First-principles data

- CaCd3Se4 in P-43m: r2SCAN+rVV10 density 4.81 g/cm³, energy above competing phases 111 meV/atom, cohesive energy 3.14 eV/atom
- Cu2CdGeSeS3 in Cm: r2SCAN formation energy -0.49 eV/atom
- ZrSnO3 in R-3: HSE06 with spin-orbit coupling where it matters, averaged at 300 K mean hole mass in HSE06 0.59 mₑ
- SmRh3C in Pm-3m: r2SCAN (remark: 4f levels left out) calculated band gap 0.00 eV
- Er2Rh3Si in R-3m: PBEsol (remark: 4f moments left out) magnetic moment 0.00 μB/atom
- CaB2C6 in Amm2: DD-RSH-CAM calculated band gap 1.02 eV
- Pb5TeO8 in P21/c: HSE06 calculated least direct gap 3.39 eV, calculated band gap with spin-orbit coupling 3.10 eV, density 8.63 g/cm³, energy above competing phases -19 meV/atom
- BaPdS2 in Cmcm: r2SCAN+rVV10 density 5.05 g/cm³, energy above competing phases 17 meV/atom, cohesive energy 4.63 eV/atom
- CuMn2O5 in C2/c: Meep, on r2SCAN+U with the gap of HSE06 wire grid's extinction ratio at 365 nm 11.6 dB, wire grid's transmittance at 365 nm 78 %
- chalcopyrite BeSiSb2 in I-42d: HSEsol, of the electrons alone, at long wavelengths birefringence 0.011, refractive index 3.388
- LaAg3S3 in R-3: r2SCAN's bands fitted to HSE06's (with spin-orbit coupling) band gap of the bands used, in HSE06 with spin-orbit coupling 2.23 eV
- SrTiTeO6 in P312: r2SCAN formation energy -2.46 eV/atom
- Sr4BiO7 in P21: r2SCAN (remark: the magnetic order is undecided) largest atomic moment 0.80 μB, magnetisation 0.06 T, lead of parallel spins over the best other order 0.0 meV per magnetic atom
- Ag2CdSiTeS3 in Cm: AMSET without the carriers' screening of phonons (r2SCAN's bands fitted to HSE06's, with spin-orbit coupling) share of polar phonons in the pure crystal's scattering of electrons at 600 K 94 %, ratio of the best axis's peak power factor with electrons at 600 K by AMSET to the worst axis's at that doping 1.3, peak power factor with electrons at 600 K by AMSET along the best axis 4.5 μW/(cm K²), conductivity with 10¹⁹ electrons per cm³ at 600 K by AMSET 97 S/cm, mobility with 10¹⁹ electrons per cm³ at 600 K by AMSET 61 cm²/(V s)
- ZrTi2N4 in Cmcm: r2SCAN magnetic moment 0.00 μB/atom
- Zr2As3Se in P4mm: r2SCAN phonon-limited resistivity at 300 K along the best direction in r2SCAN 14.44 μΩ cm, ratio of the highest to the lowest resistivity by direction in r2SCAN 16.54, phonon-limited resistivity at 77 K by Ziman's formula in r2SCAN 3.10 μΩ cm, rise of the phonon-limited resistivity with temperature at 300 K in r2SCAN 0.364 % per K, Drude lifetime of the electrons at 300 K in r2SCAN 10.1 fs, plasma energy in r2SCAN 4.81 eV